Computed values

Crystal, Space group, Case, Functional, Remark, Result
Cu₃FeO₁₂Ta₃, R3̄, temperature: 300, HSE06, without scattering by spins, "maximum directional lattice thermal conductivity κ_lat at T = 300 K (BTE with HSE06 force constants) 9.58 W/m-K; isotopically pure mean κL at 300 K (HSE06, BTE) 8.69 W/m-K; lattice thermal conductivity along the a axis at 300 K from the Boltzmann transport equation with HSE06 8.18 W/m-K; κL along b at 300 K (BTE, HSE06) 8.18 W/m-K; lattice part of the thermal conductivity parallel to c at 300 K (Boltzmann transport theory, HSE06 hybrid DFT) 9.58 W/m-K"
O₆Ta₃Y, P6̄2m, temperature: 300, HSE06, -, "maximum directional lattice thermal conductivity κ_lat at T = 300 K (BTE with HSE06 force constants) 49.82 W/m-K; isotopically pure mean κL at 300 K (HSE06, BTE) 37.90 W/m-K; HSE06-BTE ratio of four-phonon to total scattering for heat-conducting modes at T = 300 K 3.7 %; phonon MFP at 50% of cumulative κL at 300 K from the HSE06 Boltzmann transport equation 88.5 nm; lattice thermal conductivity along the a axis at 300 K from the Boltzmann transport equation with HSE06 49.82 W/m-K; κL along b at 300 K (BTE, HSE06) 49.82 W/m-K"
HfO₄Sn, P2₁/c, -, HSE06, -, maximum directional lattice thermal conductivity κ_lat at T = 300 K (BTE with HSE06 force constants) 13.36 W/m-K
As₂Cs₂O₁₆SnTiW₂, P1, -, HSE06, -, maximum directional lattice thermal conductivity κ_lat at T = 300 K (BTE with HSE06 force constants) 0.85 W/m-K
CuBe2BS4, I-42m, temperature: 300, HSE06, -, "maximum directional lattice thermal conductivity κ_lat at T = 300 K (BTE with HSE06 force constants) 22.23 W/m-K; isotopically pure mean κL at 300 K (HSE06, BTE) 21.60 W/m-K; HSE06-BTE ratio of four-phonon to total scattering for heat-conducting modes at T = 300 K 6.3 %; phonon MFP at 50% of cumulative κL at 300 K from the HSE06 Boltzmann transport equation 192.7 nm; lattice thermal conductivity along the a axis at 300 K from the Boltzmann transport equation with HSE06 20.67 W/m-K; κL along b at 300 K (BTE, HSE06) 20.67 W/m-K"
Al₂N₄OSiW, P3m1, temperature: 300, HSE06+D3, -, "maximum directional lattice thermal conductivity κ_lat at T = 300 K (BTE with HSE06 force constants) 226.72 W/m-K; isotopically pure mean κL at 300 K (HSE06, BTE) 161.24 W/m-K; HSE06-BTE ratio of four-phonon to total scattering for heat-conducting modes at T = 300 K 2.0 %; phonon MFP at 50% of cumulative κL at 300 K from the HSE06 Boltzmann transport equation 158.4 nm; lattice thermal conductivity along the a axis at 300 K from the Boltzmann transport equation with HSE06 226.72 W/m-K; κL along b at 300 K (BTE, HSE06) 226.72 W/m-K"
ordered In₀.₂₅Al₀.₇₅As, P4̄3m, -, HSE06, -, maximum directional lattice thermal conductivity κ_lat at T = 300 K (BTE with HSE06 force constants) 31.31 W/m-K
F₆PbRa, P2₁/c, -, HSE06, -, maximum directional lattice thermal conductivity κ_lat at T = 300 K (BTE with HSE06 force constants) 0.84 W/m-K